Within HSE06 ΔSCF on r2SCAN geometries, the metal atom (of those within 4 Å) whose 1s level changes most at interstitial H (charge +1) in amorphous InGaZnO4 (cooled at 3 K/ps) (remark: not checked against measurements; a learned potential made the glass; some sites include a lasting rearrangement of the glass) is found to have an intersite spread in the chemical shift of the Ga 2p photoelectron binding energy (1σ, restricted to the 5 sites where that atom is Ga) of 0.29 eV and an intersite spread in the chemical shift of the In 3d photoelectron binding energy (1σ, restricted to the 15 sites where that atom is In) of 0.26 eV.
Within HSE06, an iron-for-boron substitution in zinc-blende BN (ground-state configuration in each charge state) (remark: not checked against measurements) is found to have a diagonal component of the isotropic elastic dipole tensor, P_11 = P_22 = P_33 (charge state -1, E_F at VBM, positive for lattice expansion) of 27.0 eV.
Within RPBE//rev-vdW-DF2, the elementary step MoO2Br2* → MoO2Br* + Br* on the Si termination of tetragonal MoSi2(112) at 12.1 nm⁻² O precoverage (1.24 nm² surface supercell) (remark: the surface itself rearranges; the layer has a lower arrangement that the search missed; the layer rearranges into a higher form than its reference, and a lower one may exist; may include a further rebuilding of the surface) is found to have a reverse E_a relative to isolated adsorbed products of 2.36 eV.
Within rev-vdW-DF2//r2SCAN+rVV10, the reaction SiH2Cl2(g) → SiHCl2* + H* (dissociative adsorption) at the two atoms of one dimer (bare Si and bare Si) on clean silicon-terminated germanium (001) surface, 2×1 (surface cell area 2.56 nm²) (remark: not checked against measurements) is found to have an adsorption energy before reaction (negative if bound) of -0.35 eV and a reaction energy with the separated reactants as the zero of energy, to the product of -2.10 eV.
SiI* + H* → HI* + Si* on the Ni-terminated δ-Ni2Si(100) surface (b < a < c) was studied in harmonic transition-state theory on r2SCAN+rVV10//rev-vdW-DF2 (remark: the same calculation in rev-vdW-DF2 missed its lab check on barriers; a bond is so stretched that an adsorbate may be little more than its pieces; a lower path, on which other bonds change too, may exist), where its log10 of the site-normalized forward rate constant in s⁻¹ at unit coverages, 200 °C equals -2.1, its log10 of the site-normalized forward rate constant in s⁻¹ at unit coverages, 300 °C equals 0.5 and its log10 of the site-normalized forward rate constant in s⁻¹ at unit coverages, 400 °C equals 2.3.
an O vacancy with Mg in place of Hf beside it near the interface of amorphous HfO2 on amorphous InGaZnO4 (0.0 angstroms inside the HfO2 (amorphous) from interface 1) was studied in HSE06 (remark: one site in one model; includes a wider rearrangement of the stack; a lower structure may be missing; a hybrid's energy for a metal is a doubtful reference; not checked against measurements), where its passivation reaction energy (negative if exothermic) exchanging atoms with hcp Mg and hcp Hf (Fermi level at mid-gap of amorphous InGaZnO4) equals 6.11 eV.
acetylacetone (enol) adsorbed on amorphous SiO2 with 4.1 Si-CH3 per nm² (molecularly adsorbed at 0.69 per nm²) was studied in CCSD(T)-corrected RPA+rSE//r2SCAN+rVV10 (remark: not checked against measurements; the cluster correction is less sure than usual; one small patch, and a learned potential made the glass; at best metastable, as a reacted form is lower in r2SCAN+rVV10), where its E_slab+ads − E_slab − E_ads,free equals -0.61 eV.
the gas-phase dissociative ionization e⁻ + Ru(OAc)2 → Ru(OAc) + OAc⁺ (rearranged) + 2 e⁻ was studied in PBE0-D3(BJ)//ωB97X-D3(BJ) (remark: not checked against measurements), where its thermodynamic energy threshold E_thr at 0 K equals 12.30 eV.